Computed values

SevenNet-l3i5 (machine-learned potential) predicts that the (010) surface of Mg2ZnO3 [C2/m] (13.6 Å film) has a specific surface energy of 1.71 J/m².
PET-MAD-S 1.6 (machine-learned potential) gives rhombohedral Ge2PbSi(11-20) surface [R3m, #160] (6.3-Å-thick slab) a specific surface energy of 0.65 J/m².